Q: What does r2SCAN give for the Re₇Ni₉ (110) surface [I4/mmm]?
A: The E_surf is 2.9 J/m2.

Q: What does PBEsol give for HfPdCuIn [F-43m]?
A: The cell volume per atom is 17 Å3/atom.

Q: What does r2SCAN give for ZrCu₂Zn [Fm3̄m]?
A: The λep⟨(ħω)²⟩ in r²SCAN, including any correction for spin–orbit coupling is 74 meV² and the Allen-Dynes logarithmic average frequency ωln (r2SCAN, any SOC correction included) is 11.1 meV.

Task: estimate the Boltzmann transport at a constant relaxation time (r²SCAN's bands fitted to HSE06's, with spin-orbit coupling) result for HgCd4S5 [R3m].
Answer: peak thermoelectric power factor (PF) for electrons at 600 K with a constant relaxation time of 10 fs 4.1 μW/(cm K²), peak thermoelectric power factor (PF) for electrons along the most favorable axis at 600 K with a constant relaxation time of 10 fs 4.5 μW/(cm K²), p-type PF_max (600 K, τ = 10 fs) 13.5 μW/(cm K²), p-type PF_max (best axis, 600 K, τ = 10 fs) 17.7 μW/(cm K²), conductivity effective mass m*c at 600 K for a hole concentration of 10²¹ cm⁻³ 1.38 mₑ and p-type Seebeck coefficient S (CRTA, p = 10²¹ cm⁻³, T = 600 K) 75.6 μV/K

Task: estimate the r²SCAN, from the Fermi surface result for Ti4Re3Al [Pmmm].
Answer: average plasma frequency 3.98 eV

Q: What does r²SCAN, with independent particles give for BaGdO₂ [R3̄m]?
A: The film k at 193 nm is 0.62, the film refractive index at 193 nm is 2.16 and the thickness for OD 3 at 193 nm is 170 nm.

Q: What does r2SCAN give for MnFe₄Si₃ [Amm2]?
A: The cell volume per atom is 12 Å3/atom.

Task: estimate the r2SCAN result for Au₂HgIn₂Sn [P4̄m2].
Answer: r2SCAN logarithmically averaged phonon energy ħω_log 7.1 meV, London magnetic penetration depth of the defect-free crystal from r2SCAN 39 nm, clean-limit coherence length (r2SCAN) 2278 nm and λep⟨(ħω)²⟩ with the r²SCAN functional 44 meV²